First-principles data

Formula & Case & Method & Remark & Transition-state Ir–C bond length for the bond being broken [Å] & Transition-state imaginary-mode wavenumber with immobile slab atoms, sign dropped [cm-1] & net adsorbate charge at the transition state from Bader analysis [e] & ZPE(TS) − ZPE(reactant state) [eV] \\
\hline
reaction Ir(cod)(Cp)* → Ir(cod)* + (Cp)* on Ir(111) precovered with 7.4 O per nm² & 1.61 nm² cell, cod: 1,5-cyclooctadiene & rev-vdW-DF2 & DFT didn't follow the whole path & 2.97 & 84 & 0.85 & -0.04 \\
the reaction Ir(cyclo[CCH2CH2CHCHCH2CH2CH])(EtCp)* → Ir(EtCp)* + cyclo[CCH2CH2CHCHCH2CH2CH]* on Si-terminated IrSi(011) (axes b < a < c) & - & rev-vdW-DF2 & the barrier may be far too high, as the path may not begin at the reactant's lowest pose & 2.63 & 170 & -1.47 & -0.12 \\